## Al (Fm-3m), Cu-B pair (Cu on Al's site and interstitial B), 108-site supercell, 3.59 Å apart, sharing 3 host neighbours, B beside 6 Al
r2SCAN results
closest B-Al contact: 2.12 Å

## TiN(001)/monoclinic HfO2(010)/TiN(001) capacitor, Ti atom (bonded to 5 N at 2.01 to 2.24 Å and 1 O at 2.19 Å; in the electrode's outer plane) in a stack
PBEsol ΔSCF on r²SCAN geometries results
remark: atoms' shifts narrowly missed their lab check; one small model of the interface; the stack has a lower, rebuilt form
Fermi-level-referenced Ti 2p3/2 binding energy (calibrated with one measured line): 455.56 eV
Ti 2p chemical shift from the mean binding energy in the electrode interior: 0.04 eV
initial-state (IS) term of the Ti 2p core-level shift (CLS) with the mean line inside the electrode set to zero: 0.04 eV
screening part of the Ti 2p XPS chemical shift, measured from the mean peak position inside the electrode: 0.00 eV

## the reaction CHCO* → CHC* + O* on Mo(110)
harmonic transition-state theory on RPBE//rev-vdW-DF2 results
200 °C forward rate constant, log10(k/s⁻¹): 3.9
300 °C forward rate constant, log10(k/s⁻¹): 5.5
400 °C forward rate constant, log10(k/s⁻¹): 6.6
log10 of the reverse rate coefficient in s⁻¹ per surface site at 300 °C, for unit coverages of the reacting species: -9.9

## trigonal lithium metaniobate, B interstitial defect (B_i), using elemental reference phases for the atomic chemical potentials
r²SCAN with HSE06 band edges results
remark: a lower state may be missing; not checked against measurements
formation energy with the Fermi level at midgap: -3.63 eV
lowest-formation-energy charge state at midgap: 3 e

## non-crystalline InGaZnO4, H atom (of a hydroxyl; nearest O at 1.011 and 1.63 Å; its O has In at 2.10 Å (which has 5 O), Ga at 2.22 Å (5 O), In at 2.28 Å (7 O)) at interstitial H (charge -1; as a hydroxyl; nearest metals In at 2.4 Å, Zn at 2.5 Å, Ga at 2.6 Å, Zn at 2.9 Å and In at 3.0 Å)
LAK on r²SCAN geometries results
remark: such values missed their lab check, which had only other elements; a learned potential made the glass; the structure isn't a minimum in HSE06; it may ionize in a larger cell; metals trap two of the electrons, and in HSE06 such forms are almost never as stable as charge +1
NQCC C_Q for ²H: 0.168 MHz
electric field gradient asymmetry parameter: 0.13

## bond cleavage in isolated W(CO)4(PF3)⁻ giving W(CO)4 + PF3⁻
ωB97M-V//ωB97X-D3(BJ) results
remark: not checked against measurements
energy of dissociation at 0 K: 4.38 eV

## single adatom of Mo at a step of type A (square microfacet) on Cu(111)
r²SCAN+rVV10 results
remark: this method missed its lab check on barriers; the adatom is metastable, as it's lower once it enters or rearranges the surface
terrace migration energy for hopping, upper terrace: 0.045 eV
activation energy for adatom hopping along the foot of the step: 0.241 eV
downhill hopping barrier across the step, from the upper edge: 0.632 eV
excess energy of the hop-down transition state over the terrace-hop transition state: 0.632 eV
push-out barrier for step descent, from the upper edge: 0.363 eV
ES barrier for descent by exchange, E_saddle(step) − E_saddle(terrace): 0.363 eV

## gas-phase reaction RuI3 + NH3 → RuI2(NH2) + HI
PBE0-D3(BJ) results
magnitude of the imaginary vibrational frequency at the first-order saddle point: 429 1/cm
interatomic distance between nitrogen and hydrogen in the transition state, for the bond that breaks: 2.058 Å
interatomic distance between ruthenium and iodine in the transition state, for the bond that breaks: 2.864 Å
r‡(I···H), forming: 1.648 Å
r‡(Ru···N), forming: 1.960 Å

## tungsten silicide (WSi2) (#139), Si randomly substituted for W, concentration 37% on the tungsten sublattice, 12.2 per 100 sites overall
PBEsol results
remark: the lattice partly rebuilt itself on relaxing
shortest W–W distance: 3.06 Å
closest W···Si contact: 2.48 Å
shortest Si–Si distance: 2.31 Å

## otherwise H-covered 4H-SiC(0001) with bilayer steps, reaction N2(g) → N2* (addition to dangling bonds; one N atom bonds to each site) at an atom of a step's edge and a top atom bonded to it (bare C and bare Si), 2.62 nm² cell
rev-vdW-DF2//r²SCAN+rVV10 results
remark: r2SCAN+rVV10 missed its lab check on barriers
Ea from the adsorbed state: 1.06 eV
apparent barrier referenced to separated reactants: 0.87 eV
reverse barrier height Eb,rev: 0.10 eV
overall reaction barrier, maximum energy rise from any state to a subsequent state: 1.06 eV

## an adatom of Br on free-standing monolayer 2H-WSe2
HSE06 results
q at EF = E_VBM + Eg/2: -1 e
highest thermodynamically stable charge state: 0.00 e
most negative thermodynamically stable charge: -1 e

## interstitial Cl in a non-crystalline In-Ga-Zn mixed oxide (In:Ga:Zn = 1:3:6 by moles of metal), where at charge -1 it settles as chloride, Cl forming 2.28 Å and 2.34 Å bonds to Zn, Fermi level at the bottom of the conduction band, ½Cl2 as the reference state
r2SCAN results
remark: a learned potential made the glass; not checked against measurements; one site in one model
defect formation energy, q = -1: -1.01 eV

## D022 Al3Ta (I4/mmm)
RPBE//rev-vdW-DF2 results
ΔEf: -0.31 eV per atom
measured: formation enthalpy -0.283 eV/atom (298 K)

## zincblende indium monoarsenide, Mg substituting for In (MgIn), using elemental reference phases for the atomic chemical potentials
r²SCAN+rVV10 with HSE06 band edges results
remark: not checked against measurements
formation energy with the Fermi level at midgap: 0.05 eV
lowest-formation-energy charge state at midgap: -1 e

## substrate-free ZrO2 film 8 cation layers thick, cut parallel to the (100) plane of the tetragonal P42/nmc crystal, orientation given for a 3.6 × 3.6 × 5.2 Å bulk cell, each surface carrying 1 adsorbed HCl per 37 Å²
PBEsol on r²SCAN+rVV10 geometries results
remark: not checked against measurements; sensitive to the arrangement of H
absolute vacuum-level difference between the two surfaces: 0.01 eV

## wurtzite Al0.917Mg0.042Ti0.042N, 180° domain wall, (11-20) wall plane, armchair inversion domain boundary, single random configuration of 240 sites
HSE06 on r²SCAN+rVV10 geometries results
remark: not checked against measurements
domain wall energy: 268 mJ/m²
mean energy barrier for one-step propagation of a planar domain wall: 286 mJ/m²

## CHCHCC* dissociation to CHCHC* + C* on β-Mo2N(001) (Mo/N termination)
harmonic transition-state theory on RPBE//rev-vdW-DF2 results
remark: a much lower path may exist
200 °C forward rate constant, log10(k/s⁻¹): -1.0
300 °C forward rate constant, log10(k/s⁻¹): 1.4
400 °C forward rate constant, log10(k/s⁻¹): 3.1
log10 of the reverse rate coefficient in s⁻¹ per surface site at 300 °C, for unit coverages of the reacting species: -2.3

## cubic diindium trioxide, O-O pair (O_i–O_i), most stable geometry for each charge state
HSEsol results
remark: not checked against measurements
V_rel (q = 0): 15.8 Å3
lower bound over defect orientations of the formation energy change per unit tensile biaxial strain in the (001) plane, defect charge 0: -195 meV/%
maximum dE_f/dε over defect orientations for biaxial tensile strain in the (001) plane, charge state 0: -159 meV/%
rate of change of the formation energy with uniaxial-stress tensile strain along [110], q = 0, lowest value over orientations: -119 meV/%
dE_f/dε for uniaxial stress ∥ [110] (ε > 0 in tension, q = 0, max. over orientations): -14 meV/%

## gaseous AsCl2(NHtBu), name: (tert-butylamino)dichloroarsine
binary-encounter-Bethe (BEB) theory on Hartree-Fock orbitals with an ωB97M-V threshold results
remark: not checked against measurements
total electron-impact ionization cross section Q_ion(10 eV): 0.113 Å²
total electron-impact ionization cross section Q_ion(12 eV): 0.577 Å²
total electron-impact ionization cross section Q_ion(15 eV): 2.45 Å²
total electron-impact ionization cross section Q_ion(20 eV): 7.34 Å²
total electron-impact ionization cross section Q_ion(30 eV): 14.5 Å²
total electron-impact ionization cross section Q_ion(50 eV): 20.5 Å²

## gas-phase reaction Nb(vinyl)F4 → NbF4 + vinyl
CCSD(T)//PBE0-D3(BJ) results
remark: not checked against measurements
bond-breaking enthalpy at 298 K: 269.6 kJ/mol

## tetragonal (P42/nmc) HfO2 with Ti on 6.25% of the cation sites, clamped to the polar phase's (111) plane at +2% biaxial strain, in its own lowest orientation, one quasi-random Hf30Ti2O64 cell
r²SCAN+rVV10 results
remark: not checked against measurements; the tetragonal cell is distorted, and is tetragonal only on average
theoretical band gap (counting any defect levels): 3.67 eV

## dissociation of adsorbed CH3CH(CH3)NC(CH2)NCH(CH3)CH3 into adsorbed CH3CH(CH3)NC(CH2)NC(CH3)CH3 and H on the Ni/Si-terminated NiSi(111) surface
optB88-vdW//rev-vdW-DF2 results
remark: not checked against measurements
reaction energy with each species adsorbed separately: -0.09 eV

## oxygen vacancy with 2 incorporated fluorine atoms near the interface of amorphous HfO2 on amorphous In2O3, depth in a-HfO2 = 5.4 Å, relative to interface 1
r2SCAN results
remark: one site in one model; a nearby site is lower; a lower state of another sort isn't counted; a lower structure may be missing; not checked against measurements
binding energy relative to 2 separated F interstitials 5.1 Å deep in amorphous HfO2 (positive for binding), with the Fermi level at the a-In2O3 VBM: 4.01 eV
binding energy (positive if bound) relative to 2 separate atoms of interstitial F 5.1 Å into the amorphous HfO2, Fermi level at mid-gap of amorphous In2O3: 4.01 eV
interstitial-F binding energy (positive if bound) relative to 2 separate F_i 5.1 Å into amorphous HfO2, Fermi energy at the a-In2O3 CBM: 4.01 eV

## Y_Al substitutional defect at the 180° DW on (21-30) in wz-AlN, IDB* with kinks every 2½ cells, wall stepping by motion of these kinks, -2% biaxial strain perpendicular to the polar axis, charge state 0, one defect per 81 Å² of wall area
PBEsol on r²SCAN+rVV10 geometries results
remark: not checked against measurements
magnitude of the energy change of the defect from one domain to the other: 0.000 eV